PBEsol predicts that a neutral Mg vacancy in BaMg2AgIn in I4mm (45-atom cell) has an average DOS within approximately ±0.4 eV of the Fermi level of 0.681 states/eV per atom.